Within PBEsol, V (space group Im-3m) (+1% uniaxial strain along [001]) is found to have a resistivity ρ at 300 K of 24.1 μΩ·cm. As measured, unstrained V (Im-3m) has a resistivity of 20.2 μΩ cm (300 K).